First-principles data

[PBEsol] Na2FeC5N6H4O3 (Pnnm), -3% biaxial strain in the (001) plane (remark: doubtful): distance from sodium to the furthest atom in its first coordination sphere = 2.489 Å
[HSE06] monoclinic NaTiSe4 (P2_1/c), +2% biaxial strain in the (010) plane: distance from sodium to the furthest atom in its first coordination sphere = 3.629 Å, strain along the (010) plane normal = -1.585 %